Calculated properties

| Compound | Symmetry | Case | Theory | Remark | Result |
|---|---|---|---|---|---|
| Pca2_1 ZrO2:(Y,Gd) with 3.12% Y and 3.12% Gd on the cation sublattice and 1.56% charge-compensating V_O on the O sublattice | - | stress-free, one quasi-random Zr30YGdO63 cell, uniform polarization reversal with the polar and spacer layers swapping roles | r²SCAN | the same calculation in r2SCAN+rVV10 missed its lab check; real films switch at far lower fields | intrinsic E_c from the steepest slope of the path (forward) 7.6 MV/cm; backward-switching intrinsic E_c, from the steepest gradient of the energy–polarization path 5.3 MV/cm |
| Q³ α-cristobalite SiO2(101) surface (4.9 SiOH nm⁻²) | - | band of the O-H stretch of weakly hydrogen-bonded OH bonded to Si (the higher in wavenumber of 2 such; 2 modes per cell) at the reacting site before the step O-H* + Ru(EtCp)(dmpd) → O-Ru(EtCp)* + Hdmpd (dmpd = 2,4-dimethylpentadienyl), 1.6 nm² cell | GGA-PBEsol | not checked against measurements; rough, from few k-points | infrared intensity per cell, sum of the two in-plane polarizations 790 km/mol |
| near-interface O vacancy in interface model 3 of SiO2 on Si(001) | - | 0.1 Å into the amorphous SiO2 from interface 1, total charge +1, reaction: Si-H-Si → Si-Si + H on a nearby anion | HISS + transition-state theory with a kT/h prefactor | one path at one site in one model; more than one step, with one saddle converged; not checked against measurements | lg(k_f/s⁻¹), ZPE-corrected, at 125 °C -12.3; lg(k_f/s⁻¹), ZPE-corrected, at 400 °C -1.8; log10(k_rev/s⁻¹) with zero-point energy correction at 125 °C -1.4; log10(k_rev/s⁻¹) with zero-point energy correction at 400 °C 4.7 |
| cubic ruthenium aluminide | Pm-3m, #221 | I at an interstitial site, most stable site, I taken from I2 gas | r²SCAN+rVV10 on rescaled r²SCAN geometries | not checked against measurements; the lowest interstitial has a host atom off its site, which may take a high barrier to reach; the small cell strains the interstitial, raising its energy | E_sol (no ZPE) 8.16 eV; heat of solution with the ZPE correction calculated in r2SCAN 8.19 eV |